Calculated properties

With a mean-field microkinetic model on optB88-vdW//rev-vdW-DF2 (worse than guessing on published processes), we obtain for thermal ALD of tungsten films on W(110) from WCl₆, with Zn(C₂H₅)₂ as the second reactant (doses: 10 Pa for 2 s then 100 Pa for 10 s, with 5 s purges) (remark: this model missed its lab check; no growth of W, with solid C favoured; that may be false, as this functional puts deposition too far uphill) a net W growth per cycle (100 °C) of 0.00 atoms/nm², a net W growth per cycle (200 °C) of 0.00 atoms/nm², a net W growth per cycle (300 °C) of 0.00 atoms/nm² and a net W growth per cycle (400 °C) of 0.00 atoms/nm².